Computed values

PET-OMat-S (machine-learned potential) gives the (010) surface of LiSr2Ge3 (#58) (slab thickness = 17.6 Å) a surface energy σ of 0.3 J m⁻².
PET-OMAD-S (machine-learned potential) gives the (11-20) surface of GeSb2Se4 (#166) (slab thickness = 9.6 Å) (remark: doubtful: the cell's symmetry or starting geometry may have kept it from a lower structure) a surface energy σ of 0.2 J m⁻².
rigid-ion Morse (force field) predicts that the (010) surface of ordered Mg0.5Zn0.5O (#65) (slab thickness = 3.9 Å) has a surface energy σ of 3.0 J m⁻².
PBE+U+D3(BJ) gives the (110) surface of Cu4OS (#215) (slab thickness = 6.4 Å) (remark: doubtful: it includes the strain energy of another functional's geometry) a surface energy σ of 0.9 J m⁻².
SevenNet-0 (machine-learned potential) predicts that the (100) surface of CaBeTiPb2 (#129) (slab thickness = 9.0 Å) has a surface energy σ of 0.5 J m⁻².
MACE-MPA-0 (machine-learned potential) gives the (001) surface of TiNiSi (#129) (slab thickness = 12.4 Å) a surface energy σ of 2.0 J m⁻².
Stillinger-Weber (force field) predicts that the (110) surface of zinc-blende CdTe (F-43m) (11.7 Å film) has a surface energy σ of 0.6 J m⁻².
PET-OMat-S+D3(BJ) (machine-learned potential) gives the (110) surface of thortveitite-type scandium disilicate (slab thickness = 10.2 Å) a surface energy σ of 1.1 J m⁻².
DFT-PBE predicts that the (110) surface of Be2MnCo (Fm-3m) (3.7 Å film) (remark: doubtful: it includes the strain energy of another functional's geometry) has a surface energy σ of 2.6 J m⁻².
PBE+U gives the (110) surface of MgV2O6 (C2/m) (12.7 Å film) (remark: doubtful: it includes the strain energy of another functional's geometry) a surface energy σ of 0.6 J m⁻².
DFT-PBEsol gives the (010) surface of W2MoGe2Si4 (#12) (slab thickness = 6.9 Å) a surface energy σ of 2.3 J m⁻².
LAK gives the (100) surface of HfZrSe4 (I-4m2) (10.5 Å film) (remark: doubtful: it includes the strain energy of another functional's geometry) a surface energy σ of 0.2 J m⁻².